Simulation summary

crystal & symmetry & case & functional & result \\
\hline
C24H24Cl6Sb & P-1 & Mössbauer signal from 121Sb nuclei & r2SCAN+rVV10 & Sb IS vs. InSb 4.80 mm/s; Sb Mössbauer quadrupole coupling constant e²qQ 0.63 mm/s; principal EFG component Vzz at the Sb site 1.43 ×10²¹ V/m²; ηQ(Sb) 1 \\
TiCoSn & Pnma & - & r²SCAN & density of states at the Fermi level with spin-orbit coupling 0.48 per eV per atom \\
Rb2MgVBr6 & R-3m & - & r2SCAN+U+rVV10 & E_form -1.7 eV per atom \\
La2CoGeN & P21/m & - & r²SCAN & mean atomic volume 21 Å3/atom \\
Y2TiFeSi2 & P-4m2 & - & r²SCAN & principal EFG component Vzz at the Fe site 2.05 ×10²¹ V/m²; ηQ(Fe) 0.09; principal EFG component Vzz at the Si site -2.08 ×10²¹ V/m²; ηQ(Si) 0.36 \\
K2Sr2PuO6 & C2/m & - & r2SCAN+U & opposite-spin valence band edge below the VBM 1.05 eV; opposite-spin conduction band edge above the CBM 0.73 eV \\
Y3Ga4Ge2 & C2/m & - & r²SCAN & unscreened free-electron (Drude) plasma energy 3.83 eV; unscreened plasma energy (minimum over polarisation directions) 3.64 eV; lowest plasmon energy ħω_pl 14.74 eV; solar absorptance of an opaque sample 48 %; daylight transmittance of a 10 nm film 21 %; energy width ΔE of the hyperbolic window 0.00 eV \\
BiAuS2 & Pm & - & r2SCAN+rVV10 & electron effective mass at 13° from the c axis 0.24 m0; electron eff. mass (13° off the (100) normal) 0.30 m0; electron effective mass along [010] 0.45 m0 \\
Y4ZnGa3 & P4/mmm & - & r²SCAN & L* value 82; colour parameter a* 1; b* coordinate in CIELAB colour space -1; chroma in the CIE L*a*b* colour space 1 \\
VI2·2H2O & P-1 & - & r2SCAN+U+rVV10 & effective mass of electrons along the crystallographic a axis 0.83 m0; electron effective mass at 16° from [011] 8.4 m0; electron effective mass at 16° from [01−1] 42 m0 \\
Sr3IrO6 & P21/c & - & HSE & calculated Eg^dir 2.10 eV \\
WGeAs & C2/m & - & r²SCAN & C46 14.7 GPa \\
La8Al2Sn & Immm & - & r²SCAN & ρλ along the worst axis 25.4 ×10⁻¹⁶ Ω m² \\
Ca2Ir3In5 & Cmc21 & - & r²SCAN & mean atomic volume 21 Å3/atom \\
Ba4ZnO & Cmcm & - & r²SCAN & number of electrons in occupied 5p states per Ba atom 5.9; centre of gravity of the occupied Ba 5p states with respect to the Fermi energy -14.44 eV; number of electrons in occupied 3d states per Zn atom 10; centre of gravity of the occupied Zn 3d states with respect to the Fermi energy -7.17 eV; number of electrons in occupied 2p states per O atom 5.3; centre of gravity of the occupied O 2p states with respect to the Fermi energy -4.05 eV \\
K3CdIn3Br8 & R-3m & - & r2SCAN+SOC & SOC-induced valence-band spin splitting 0.00 meV; valence-band spin-splitting strength αv 0.00 eV Å; conduction band spin-splitting energy 0.00 meV; spin-splitting parameter α of the conduction band 0.00 eV Å \\